formula, space group, system, theory, remark, formation energy [eV]
HfSiC2, R3m, "neutral Si vacancy, 28-atom cell, from the pure elements", DFT-LDA, doubtful: it includes the strain energy of another functional's geometry, 6.80